DFT results

Crystal; Space group; System; Functional; Remark; Result
orthorhombic Sc3InSe6; Fdd2, orthorhombic; -; r²SCAN+rVV10; -; mean atomic volume 24.5 A^3/atom
orthorhombic Ba3Sc2N4; Pnna, orthorhombic; -; r2SCAN; -; "D_calc 5.02 g/cc; cohesive energy (E_coh) 4.90 eV/atom"
monoclinic Ca2TiReO6(0 0 1) slab; P21/c, monoclinic; -; r2SCAN; may be polar; surface energy γ 1.45 J m-2
Zr2SnO5; P21/m; -; r²SCAN+rVV10; -; "D_calc 5.47 g/cc; ΔE vs. competing phases 197 meV/atom; cohesive energy (E_coh) 6.73 eV/atom"
cubic Si3As4; P-43m, cubic; -; AFQMC on the volume (with the RPA's size correction); -; "bulk modulus K calculated with AFQMC 72 GPa; equilibrium volume V_0 from auxiliary-field QMC 21.31 A^3/atom; ΔV/V (AFQMC − DFT) -1.3 %"
trigonal Mn2Co3Ir; P3m1, trigonal; -; r2SCAN; -; mean atomic volume 12.5 A^3/atom
cubic MgAuBi; F-43m, cubic; -; r²SCAN+rVV10; -; "shear modulus G 23 GPa; tensile modulus 62 GPa"
orthorhombic Li2Pt5Al; Immm, orthorhombic; -; r2SCAN; -; "D_calc 14.95 g/cc; ΔE vs. competing phases 39 meV/atom; cohesive energy (E_coh) 5.10 eV/atom; DOS at the Fermi level 0.44 per eV per atom"
orthorhombic MnFeB; Fddd, orthorhombic; -; r2SCAN; -; "D_calc 7.09 g/cc; cohesive energy (E_coh) 4.91 eV/atom; DOS at the Fermi level 0.631 per eV per atom"
triclinic YbNbSiO5; P-1, triclinic; -; r2SCAN; the magnetic order is undecided; "site magnetic moment (max.) 0.61 μB; magnetisation μ_0M 0.00 T; unsigned degree of spin polarisation at E_F 0.00 %; lowest energy among non-FM spin configurations, referenced to FM -0.3 meV per magnetic atom"
tetragonal V2O5 (vanadium(V) oxide); I-42d, tetragonal; -; r²SCAN+rVV10; -; ΔE vs. competing phases 454 meV/atom
monoclinic Ag5Au3Si2; Cm, monoclinic; -; r2SCAN; -; ΔH_f 0.01 eV/atom
cubic Lu(BH4)3; Fm-3c, cubic; -; r2SCAN; -; magnetic moment 0.00 μ_B/atom
trigonal LaAu3C3; P-3m1, trigonal; -; r2SCAN; -; "D_calc 10.36 g/cc; ΔE vs. competing phases 72 meV/atom; cohesive energy (E_coh) 5.66 eV/atom; DOS at the Fermi level 0.28 per eV per atom"
rhombohedral Ni2Pd2Pt; R-3m, rhombohedral; -; r2SCAN; -; "D_calc 12.78 g/cc; ΔE vs. competing phases 14 meV/atom; cohesive energy (E_coh) 4.69 eV/atom; DOS at the Fermi level 0.48 per eV per atom"
orthorhombic HfNiSi(1 1 2) slab; Pnma, orthorhombic; nonmagnetic calculation; r2SCAN; -; E_vac − E_F 4.29 eV